Calculated properties

- trisilylamine adsorbed on Ir(111), with a quarter layer of O in fcc hollows (2×2), coverage 0.98 per nm², reacted: split into Si3NH4 (on Ir and O) and 5 × H (on Ir), 5 Si-H bonds opened: vdW-DF2 (remark: not checked against measurements; other products may be lower) E$_{ads}$ for reactive adsorption from the gas phase (negative if exothermic) -3.02 eV
- (benzene)(1,3-cyclohexadiene)ruthenium adsorbed on bare monoclinic WO3(001), coverage 0.92 per nm², intact: r2SCAN+rVV10 (remark: the gap nearly closes, so it's sensitive to the cell and method) shortest adsorbate-surface H(ads)···W(surf) contact (non-bonded) 2.68 Å, largest change in ruthenium-carbon bond length on adsorption 0.087 Å, largest Δd(C-C) on adsorption -0.023 Å
- polar orthorhombic (Pca21) HfO2 with Gd on 3.12% of the cation sites and F on 1.56% of the anion sites, stress-free, one quasi-random Hf31GdO63F cell, uniform polarization reversal with the polar and spacer layers swapping roles: PBEsol (remark: not checked against measurements) energy offset of the reversed-polarization state from the starting state, without dopant migration 15.8 meV per formula unit, ½ΔP on switching, c-axis component 52.9 μC cm⁻²
- B1 magnesia, interstitial F atom, charge -1, no free-carrier scattering, 1e20 defects/cm³: HSE06 (partly with r2SCAN force constants) + T-matrix and Boltzmann transport (remark: the same calculation in r2SCAN missed its lab check on dopants that give free carriers; the defect's scattering is probably a little low; may not be converged in the phonon mesh) relative lowering of the 300 K lattice thermal conductivity 35 %, Δ(1/κ) at 300 K 9.7 m K/kW